| Compound | Symmetry | System | Method | Electronic DOS in a window of about ±0.4 eV centered on the Fermi energy [states/eV per atom] |
|---|---|---|---|---|
| MoTi2Sb | P4/mmm | tantalum substitutional on titanium (Ta_Ti), site fraction 1/16 | DFT-PBEsol | 0.707 |
| Hf6VSb2 | P31m | - | optB88-vdW | 0.786 |